DFT results

Compound & Space group & Case & Method & Remark & Formation energy [eV] \\
\hline
RbMgCl3 & P63/mmc & neutral Rb vacancy (site 2 of 2), 40-atom cell, from the pure elements & SevenNet-0 (machine-learned potential) & - & 3.86 \\
ordered Hg₀.₅Zn₀.₅S₀.₇₅Se₀.₂₅ & Cm, No. 8 & neutral sulfur self-interstitial, vs. pure elements, 32 atoms/cell & PET-MAD-S 1.6 (machine-learned potential) & - & 1.53 \\
ordered Ga₀.₇₅Al₀.₂₅As₀.₇₅Sb₀.₂₅ & R3m, No. 160 & neutral antimony vacancy (next to 3 Al and 1 Ga), vs. pure elements, 48 atoms/cell & rev-vdW-DF2 & doubtful: it includes the strain energy of another functional's geometry & 1.53 \\
In₃Ag₈Au & P3m1, No. 156 & neutral gold-on-silver antisite defect (site 7 of 8), vs. pure elements, 48 atoms/cell & r2SCAN & - & -0.21 \\
Sn₂Mn₃S₂ & R3̄m, No. 166 & neutral tin vacancy (6-fold site), vs. pure elements, 28 atoms/cell & MACE-MPA-0 (machine-learned potential) & - & 1.55 \\
ordered TiTa₀.₅Nb₀.₅C & P3m1, No. 156 & neutral carbon vacancy (next to 3 Nb and 3 Ta), vs. pure elements, 48 atoms/cell & r2SCAN+SOC & doubtful: it includes the strain energy of another functional's geometry & 2.83 \\
ordered Ga₀.₈₇₅Al₀.₁₂₅P₀.₈₇₅As₀.₁₂₅ & Cm, No. 8 & neutral phosphorus-on-gallium antisite defect (site 3 of 7), vs. pure elements, 32 atoms/cell & r2SCAN & doubtful & 3.02 \\
Cu₆Pt & R3̄, No. 148 & neutral platinum vacancy, 28-atom cell, Cu-rich growth conditions & r2SCAN & - & 1.30 \\